At the DFT (r2SCAN) level, a Ga atom (neighbours O at 1.84, 1.85 and 1.87 Å; nearest metal Ga at 2.59 Å; 1.94 Å from the defect) with the most spin in its sphere at an O vacancy holding one H (charge 0; as H on metal; the missing O was bonded to 2 Ga and 1 Zn; nearest metals Ga at 1.6 Å, Ga at 1.9 Å, Zn at 2.2 Å, Ga at 3.2 Å and Ga at 3.3 Å) in amorphous In-Ga-Zn oxide (In:Ga:Zn = 1:3:2) (remark: a learned potential made the glass; this form is never the stable one in HSE06) shows a s-projected atomic spin population (PAW sphere) of 0.112 electrons, a p-orbital spin population in the atom's PAW sphere of 0.115 electrons and a net spin of d character in the atom's projector augmented-wave sphere of 0.008 electrons.

According to DFT (r2SCAN), an O atom (neighbours Ga at 1.82 Å (which has 3 O), Zn at 1.87 Å (4 O), Zn at 1.95 Å (4 O); 3.23 Å from the defect) at an O vacancy holding one H (charge 0; as H on metal; the missing O was bonded to 1 Ga and 3 Zn; nearest metals Zn at 1.8 Å, Ga at 1.8 Å, Zn at 2.9 Å, Zn at 3.4 Å and Zn at 3.4 Å) in amorphous In-Ga-Zn oxide (In:Ga:Zn = 1:1:2) (remark: a learned potential made the glass; this form is never the stable one in HSE06) has a s-projected atomic spin population (PAW sphere) of 0.006 electrons and a p-orbital spin population in the atom's PAW sphere of 0.091 electrons.

At the DFT (r2SCAN) level, an In atom (neighbours O at 2.04, 2.06 and 2.12 Å; H at 2.29 Å; nearest metal In at 3.23 Å; 2.07 Å from the defect) with the most spin in its sphere at an O vacancy holding one H (charge 0; as H on metal; the missing O was bonded to 4 In; nearest metals In at 2.1 Å, In at 2.1 Å, In at 2.6 Å, In at 2.6 Å and In at 2.9 Å) in amorphous indium gallium zinc oxide with an atomic ratio of In:Ga:Zn = 3:1:1 (remark: a learned potential made the glass; it may ionize in a larger cell; this form is never the stable one in HSE06) shows a s-projected atomic spin population (PAW sphere) of 0.132 electrons, a p-orbital spin population in the atom's PAW sphere of 0.090 electrons and a net spin of d character in the atom's projector augmented-wave sphere of 0.003 electrons.

According to DFT (r2SCAN), an In atom (neighbours O at 2.04, 2.12, 2.18, 2.25, 2.26 and 2.60 Å; nearest metal In at 3.14 Å; 5.74 Å from the defect) at an O vacancy (charge +1; the missing O was bonded to 1 In and 3 Zn; nearest metals Zn at 1.9 Å, Zn at 2.4 Å, In at 2.4 Å, Zn at 2.5 Å and In at 3.3 Å) in amorphous In-Zn oxide (In:Zn = 2:1) (remark: a learned potential made the glass; this form is never the stable one in HSE06) has a s-projected atomic spin population (PAW sphere) of 0.002 electrons, a p-orbital spin population in the atom's PAW sphere of 0.001 electrons and a net spin of d character in the atom's projector augmented-wave sphere of 0.001 electrons.

At the DFT (r2SCAN) level, an O atom (neighbours Ga at 2.03 Å (which has 5 O), Ga at 2.07 Å (4 O), In at 2.13 Å (5 O), In at 2.24 Å (4 O); 2.48 Å from the defect) at an O vacancy holding one H (charge 0; as H on metal; the missing O was bonded to 3 In and 1 Ga; nearest metals Ga at 1.8 Å, In at 2.2 Å, In at 2.4 Å, In at 2.8 Å and Ga at 3.0 Å) in amorphous In-Ga-O with In:Ga = 1:2 (remark: a learned potential made the glass; this form is never the stable one in HSE06) shows a s-projected atomic spin population (PAW sphere) of 0.006 electrons and a p-orbital spin population in the atom's PAW sphere of 0.046 electrons.

According to LAK on r2SCAN geometries, a Zn atom (neighbours O at 1.95, 2.03 and 2.04 Å; H at 1.73 Å; nearest metal Zn at 2.81 Å; 1.73 Å from the defect) at an O vacancy holding one H (charge 0; as H on metal; the missing O was bonded to 1 In and 2 Zn; nearest metals Zn at 1.8 Å, Zn at 1.8 Å, In at 2.6 Å, Ga at 3.3 Å and Ga at 3.7 Å) in amorphous indium gallium zinc oxide with an atomic ratio of In:Ga:Zn = 1:2:1 (remark: a learned potential made the glass; this form is never the stable one in HSE06) has a s-projected atomic spin population (PAW sphere) of -0.003 electrons, a p-orbital spin population in the atom's PAW sphere of 0.000 electrons and a net spin of d character in the atom's projector augmented-wave sphere of 0.007 electrons.

At the HSE06 on r2SCAN geometries level, an O atom (neighbours Zn at 1.91 Å (which has 4 O), Zn at 1.92 Å (3 O), Zn at 1.98 Å (4 O), Zn at 2.03 Å (4 O); 2.33 Å from the defect) with the most spin in its sphere at an O vacancy holding two H (charge +1; as two H on metals; the missing O was bonded to 1 In and 3 Zn; nearest metals In at 1.9 Å, Zn at 2.1 Å, Zn at 2.2 Å, Zn at 2.4 Å and In at 3.3 Å) in amorphous In-Zn-O with In:Zn = 1:3 (remark: a learned potential made the glass; the structure isn't a minimum in HSE06; this form is never the stable one in HSE06) shows a s-projected atomic spin population (PAW sphere) of 0.006 electrons and a p-orbital spin population in the atom's PAW sphere of 0.239 electrons.

At the HSE06 on r2SCAN geometries level, a Zn atom (neighbours O at 1.90, 1.92 and 2.00 Å; nearest metal Ga at 2.63 Å; 4.88 Å from the defect) at an O vacancy holding one H (charge 0; as H on metal; the missing O was bonded to 1 Ga and 2 Zn; nearest metals Zn at 1.5 Å, Zn at 2.1 Å, Ga at 2.7 Å, Ga at 3.0 Å and Ga at 3.4 Å) in amorphous Ga-Zn-O with Ga:Zn = 1:1 (remark: a learned potential made the glass; this form is never the stable one in HSE06) shows a s-projected atomic spin population (PAW sphere) of 0.041 electrons, a p-orbital spin population in the atom's PAW sphere of 0.055 electrons and a net spin of d character in the atom's projector augmented-wave sphere of 0.021 electrons.

According to DFT (r2SCAN), an In atom (neighbours O at 2.05, 2.06 and 2.08 Å; nearest metal In at 3.19 Å; 1.56 Å from the defect) with the most spin in its sphere at an O vacancy holding one H (charge 0; as H on metal; the missing O was bonded to 3 In and 1 Ga; nearest metals In at 1.6 Å, Ga at 2.2 Å, In at 2.3 Å, In at 3.3 Å and Ga at 3.6 Å) in amorphous In-Ga oxide (In:Ga = 1:1) (remark: a learned potential made the glass; this form is never the stable one in HSE06) has a s-projected atomic spin population (PAW sphere) of 0.107 electrons, a p-orbital spin population in the atom's PAW sphere of 0.094 electrons and a net spin of d character in the atom's projector augmented-wave sphere of 0.006 electrons.

At the LAK on r2SCAN geometries level, a Zn atom (neighbours O at 1.96, 2.00 and 2.07 Å; nearest metal Zn at 2.71 Å; 1.64 Å from the defect) with the most spin in its sphere at an O vacancy (charge +1; the missing O was bonded to 1 In and 2 Zn; nearest metals Zn at 1.6 Å, Zn at 1.7 Å, Zn at 2.7 Å, In at 3.0 Å and In at 3.1 Å) in amorphous indium gallium zinc oxide with an atomic ratio of In:Ga:Zn = 1:1:4 (remark: a learned potential made the glass; it may ionize in a larger cell; this form is never the stable one in HSE06) shows a s-projected atomic spin population (PAW sphere) of 0.080 electrons, a p-orbital spin population in the atom's PAW sphere of 0.062 electrons and a net spin of d character in the atom's projector augmented-wave sphere of -0.001 electrons.

At the LAK on r2SCAN geometries level, a Ga atom (neighbours O at 1.81, 1.87, 1.91 and 1.94 Å; nearest metal Ga at 3.11 Å; 2.3 Å from the defect) at interstitial H (charge 0; as H on metal; nearest metals Ga at 2.0 Å, Ga at 2.1 Å, Ga at 2.3 Å, Ga at 2.5 Å and Ga at 3.0 Å) in amorphous Ga-Zn-O with Ga:Zn = 5:1 (remark: a learned potential made the glass; this form is never the stable one in HSE06) shows a s-projected atomic spin population (PAW sphere) of -0.004 electrons, a p-orbital spin population in the atom's PAW sphere of -0.006 electrons and a net spin of d character in the atom's projector augmented-wave sphere of 0.000 electrons.

At the LAK on r2SCAN geometries level, a Ga atom (neighbours O at 1.82, 1.85 and 1.86 Å; nearest metal Ga at 2.90 Å; 2.0 Å from the defect) with the most spin in its sphere at an O vacancy (charge +1; the missing O was bonded to 2 Ga and 1 Zn; nearest metals Ga at 1.8 Å, Ga at 2.0 Å, Zn at 2.6 Å, Zn at 3.0 Å and Zn at 3.4 Å) in amorphous Ga-Zn-O with Ga:Zn = 1:5 (remark: a learned potential made the glass; this form is never the stable one in HSE06) shows a s-projected atomic spin population (PAW sphere) of 0.042 electrons, a p-orbital spin population in the atom's PAW sphere of 0.070 electrons and a net spin of d character in the atom's projector augmented-wave sphere of 0.012 electrons.

At the LAK on r2SCAN geometries level, a Zn atom (neighbours O at 1.94, 1.97, 2.02 and 2.06 Å; H at 1.81 Å; nearest metal Ga at 2.85 Å; 1.81 Å from the defect) at interstitial H (charge 0; as H on metal; nearest metals Zn at 1.8 Å, Zn at 1.9 Å, Ga at 2.5 Å, Zn at 2.8 Å and Ga at 3.2 Å) in a-InGaZnO4 (cooling rate 3 K/ps) (remark: a learned potential made the glass; the structure isn't a minimum in HSE06; this form is never the stable one in HSE06) shows a s-projected atomic spin population (PAW sphere) of -0.015 electrons, a p-orbital spin population in the atom's PAW sphere of -0.009 electrons and a net spin of d character in the atom's projector augmented-wave sphere of 0.085 electrons.

At the HSE06 on r2SCAN geometries level, an In atom (neighbours O at 2.03, 2.08, 2.11, 2.13 and 2.16 Å; nearest metal Ga at 2.85 Å; 4.74 Å from the defect) at an O vacancy holding one H (charge 0; as H on metal; the missing O was bonded to 1 In, 1 Ga and 1 Zn; nearest metals Ga at 1.7 Å, In at 1.8 Å, Zn at 2.1 Å, Ga at 3.5 Å and Zn at 3.6 Å) in amorphous indium gallium zinc oxide with an atomic ratio of In:Ga:Zn = 1:4:1 (remark: a learned potential made the glass; it may ionize in a larger cell; this form is never the stable one in HSE06) shows a s-projected atomic spin population (PAW sphere) of 0.003 electrons, a p-orbital spin population in the atom's PAW sphere of 0.002 electrons and a net spin of d character in the atom's projector augmented-wave sphere of 0.001 electrons.

At the HSE06 on r2SCAN geometries level, a Ga atom (neighbours O at 1.80, 1.83, 1.86 and 1.93 Å; nearest metal Zn at 3.02 Å; 3.93 Å from the defect) at an O vacancy (charge +1; the missing O was bonded to 1 Ga and 3 Zn; nearest metals Zn at 1.7 Å, Zn at 1.7 Å, Zn at 2.5 Å, Ga at 2.8 Å and Zn at 3.1 Å) in amorphous In-Ga-Zn oxide (In:Ga:Zn = 1:3:6) (remark: a learned potential made the glass; this form is never the stable one in HSE06) shows a s-projected atomic spin population (PAW sphere) of 0.002 electrons, a p-orbital spin population in the atom's PAW sphere of 0.001 electrons and a net spin of d character in the atom's projector augmented-wave sphere of 0.001 electrons.

According to HSE06 on r2SCAN geometries, an O atom (neighbours Ga at 1.79 Å (which has 4 O), Ga at 1.85 Å (3 O), Zn at 1.95 Å (4 O); 2.83 Å from the defect) at an O vacancy holding one H (charge 0; as H on metal; the missing O was bonded to 2 Ga and 1 Zn; nearest metals Ga at 1.8 Å, Ga at 2.1 Å, Zn at 2.4 Å, Ga at 3.6 Å and Ga at 3.6 Å) in amorphous Ga-Zn oxide (Ga:Zn = 2:1) (remark: a learned potential made the glass; it may ionize in a larger cell; this form is never the stable one in HSE06) has a s-projected atomic spin population (PAW sphere) of 0.008 electrons and a p-orbital spin population in the atom's PAW sphere of 0.038 electrons.